A vacancy of Ga next to interstitial H in wurtzite GaN (space group P63mc) (charge -1, spin 1/2, about C1 symmetry, nucleus: Ga with 4 N at 1.92 to 1.95 Å, 1.94 Å from the atom with the most spin) was studied in DD-PBE0 on HSE06 geometries (remark: the isotropic part lacks core polarization), where its isotropic ⁶⁹Ga hyperfine coupling a equals -91.2 MHz and its axial ⁶⁹Ga hyperfine coupling b (A∥ = a + 2b) equals 3.34 MHz.